{"compound": "ZrFeSi", "space_group": "Pnma", "method": "r2SCAN meta-GGA", "highest magnetic moment on any atom [μ_B]": 2.35, "saturation magnetic polarisation J_s [T]": 0.51, "unsigned degree of spin polarisation at E_F [%]": 44, "energy by which FM order is favored over the best competing order [meV per magnetic atom]": 26}
{"compound": "CaSrBN₂Cl", "space_group": "P2₁/m, No. 11", "method": "r2SCAN meta-GGA", "ΔE_f [eV atom⁻¹]": -1.73}
{"compound": "BeS", "space_group": "R3m, No. 160", "method": "r2SCAN meta-GGA", "crystallographic density D_x [g/cm3]": 2.26, "energy relative to the most stable decomposition products [meV atom⁻¹]": 64, "energy of cohesion [eV atom⁻¹]": 4.53, "experiment": "BeS (F-43m): cohesive energy = 824 kJ/mol (heats of formation); BeS (cubic, F-43m): density = 2.36 g/cm³ (298 K)"}
{"compound": "Pd₃Ni₂Te₅Se₅", "space_group": "Cm, No. 8", "system": "(601̄)-oriented surface, ISPIN = 1", "method": "r2SCAN+rVV10", "surface energy [J/m2]": 0.34}
{"compound": "BaSi₅PN₉", "space_group": "Cm, No. 8", "method": "r2SCAN meta-GGA", "bulk elastic modulus [GPa]": 184}
{"compound": "Mo2RuB2", "space_group": "P4/mbm", "system": "(221) surface", "method": "r2SCAN meta-GGA", "surface energy [J/m2]": 2.83}
{"compound": "Bi₂K₄S", "space_group": "C2/m, No. 12", "method": "r2SCAN+rVV10", "net magnetic moment μ [μB per atom]": 0.00}
{"compound": "Sn₆Ga₂Hg₃I₁₄Br₂Cl₈", "space_group": "P1̄, No. 2", "method": "r2SCAN meta-GGA", "cell volume per atom [A^3/atom]": 39.6}
{"compound": "bayerite (AlO₃H₃)", "method": "HSE06 hybrid DFT", "theoretical direct band gap [eV]": 7.57}
{"compound": "Be₃Zn₂₂S₂₄", "space_group": "P1, No. 1", "method": "r2SCAN meta-GGA", "net magnetic moment μ [μB per atom]": 0.00}
{"compound": "W₅Na₄S₂₀", "space_group": "P1, No. 1", "method": "r2SCAN+rVV10", "cell volume per atom [A^3/atom]": 22.1}
{"compound": "Ru₂SrSi₂", "space_group": "I4/mmm, No. 139", "system": "(001)-oriented surface", "method": "r2SCAN meta-GGA", "E_vac − E_F [eV]": 1.66}
{"compound": "HfZrTlB2", "space_group": "P-3m1", "method": "r2SCAN meta-GGA", "crystallographic density D_x [g/cm3]": 10.68, "energy relative to the most stable decomposition products [meV atom⁻¹]": 111, "energy of cohesion [eV atom⁻¹]": 5.92, "density of states at the Fermi energy [per eV per atom]": 0.38}
{"compound": "antiperovskite Ca3PbO", "space_group": "Pm-3m", "method": "r2SCAN meta-GGA", "net magnetic moment μ [μB per atom]": 0.00}
{"compound": "AgGeSiP₃", "space_group": "Cm, No. 8", "method": "HSE06 hybrid DFT", "theoretical direct band gap [eV]": 0.40, "theoretical SOC-corrected band gap [eV]": 0.31}
{"compound": "AlGaMo", "space_group": "I4₁/amd, No. 141", "method": "HSE06 hybrid DFT", "net magnetic moment μ [μB per atom]": 0.00}
{"compound": "beta-HfNBr", "space_group": "R3̄m, No. 166", "method": "HSE06 hybrid DFT", "theoretical direct band gap [eV]": 3.47}
{"compound": "Al₂MgCaLi₂N₄", "space_group": "P1, No. 1", "method": "r2SCAN meta-GGA", "net magnetic moment μ [μB per atom]": 0.00}
{"compound": "TaS₂", "space_group": "P6̄c2, No. 188", "method": "optB88-vdW", "crystallographic density D_x [g/cm3]": 6.63, "energy relative to the most stable decomposition products [meV atom⁻¹]": 13, "density of states at the Fermi energy [per eV per atom]": 0.79, "experiment": "TaS2 (hexagonal, P63/mmc): density = 6.86 g/cm³"}
{"compound": "Pt₅Li₁₄B₁₀C₁₀", "space_group": "R3̄m, No. 166", "method": "r2SCAN+D4", "ΔE_f [eV atom⁻¹]": -0.44}
{"compound": "CrSi₂O₇", "space_group": "C2, No. 5", "method": "r2SCAN meta-GGA", "crystallographic density D_x [g/cm3]": 2.37, "energy relative to the most stable decomposition products [meV atom⁻¹]": 36, "energy of cohesion [eV atom⁻¹]": 5.72}
{"compound": "Sn₃In₈Zn₄MoP₁₅O", "space_group": "Pm, No. 6", "method": "r2SCAN meta-GGA", "ΔE_f [eV atom⁻¹]": -0.31}
{"compound": "CdTlF₃", "space_group": "P4/nmm, No. 129", "method": "r2SCAN+U, scaled to measurement", "r²SCAN+U emission energy E_em of Mn²⁺ [eV]": 2.14}
{"compound": "Zn3In2GaAs3Te3", "space_group": "Pmm2", "system": "(132) surface", "method": "r2SCAN+rVV10", "surface energy [J/m2]": 0.58}